Simulation summary

compound & symmetry & functional & result \\
\hline
84R-SiC & R3m & r²SCAN shifted to the HSE06 gap & direct absorption edge (α = 1 μm⁻¹) 4.64 eV; calculated onset energy in excess of the band gap Eg 1.77 eV; direct absorption edge (α = 10 μm⁻¹) 5.38 eV; α at 589 nm (direct transitions only) 0.00 per μm; maximum theoretical PV efficiency for a 0.5-micrometer-thick absorber (direct absorption only) 0.0 % \\
Ca3Pt & Cmcm, No. 63 & r²SCAN+rVV10 & real permittivity ε′ at 633 nm -7.9; ε″(633 nm) 9.0 \\
Fr3CoCl5 & I4/mcm, No. 140 & r²SCAN+U+rVV10 & Co–Cl nearest-neighbor distance 2.27 angstrom; Fr–Cl nearest-neighbor distance 3.47 angstrom \\
BaAg2Se2 & Pnma, No. 62 & r²SCAN+rVV10 shifted to the HSE06 gap & calculated onset energy in excess of the band gap Eg 0.07 eV; direct absorption edge (α = 10 μm⁻¹) 2.17 eV; α at 589 nm (direct transitions only) 9.1 per μm; maximum theoretical PV efficiency for a 0.5-micrometer-thick absorber (direct absorption only) 30.1 % \\